DFT results

DFT-r2SCAN predicts that ScHfC [Pmmn] has an average Sc Bader charge of 1.34 e, an average Hf Bader charge of 1.02 e and an average C Bader charge of -2.36 e.
DFT-r2SCAN predicts that PdBiAs2 [C2/m] has an average Pd Bader charge of -0.33 e, an average Bi Bader charge of 0.58 e and an average As Bader charge of -0.12 e.
DFT-r2SCAN predicts that FeRh<sub>8</sub>Pt<sub>2</sub> [C2/m] has an average Fe Bader charge of 0.79 e, an average Rh Bader charge of -0.03 e and an average Pt Bader charge of -0.28 e.
DFT-r2SCAN predicts that Ni8GeAs2 [C2/m] has an average Ni Bader charge of 0.04 e, an average Ge Bader charge of 0.15 e and an average As Bader charge of -0.23 e.